First-principles data

HSE06-D3(BJ)//r²SCAN+rVV10 run on α-cristobalite SiO2(101) with 4.9 single Si-OH groups per nm², reaction O-Hf(C5H5)(NMe2)2* + iPrOH → O-Hf(C5H5)(NMe2)(OiPr)* + HNMe2 (co-reactant's ligand exchange; following O-H* + HfCp(NMe2)3 → O-Hf(C5H5)(NMe2)2* + HNMe2; the grafted Hf is bonded to one O of the surface), 1.63 nm² cell (remark: r2SCAN+rVV10 missed its lab check on barriers; a higher saddle may lie on the way; a lower path may exist) finished: activation barrier relative to the adsorbed state = 0.98 eV, ETS relative to separated reactants = 0.03 eV